Task: estimate the DFT-LDA result for trigonal O2 Sc2 Se1 (No. 164).
Answer: enthalpy of formation -3.25 eV per atom